Calculated properties

an O vacancy with added H near the interface of amorphous Al2O3 on amorphous SiO2, 5.2 Å into the amorphous Al2O3 from interface 1 by r2SCAN meta-GGA (remark: one site in one model; includes a wider rearrangement of the stack; the carrier is trapped on other atoms nearby; its depth differs with its charge; not checked against measurements) => binding energy with respect to atomic H (positive = exothermic binding), q = +1 → +1 3.63 eV
carbon on the oxygen site with added hydrogen near the interface of a-HfO2 on a-InGaZnO4, in the amorphous InGaZnO4, 6.7 Å away from interface 1 by HISS (remark: one site in one model; includes a wider rearrangement of the stack; the passivant doesn't stay bonded at the defect; an unsure charge correction; its depth differs with its charge; not checked against measurements) => binding energy with respect to atomic H (positive = exothermic binding), q = +4 → +4 2.17 eV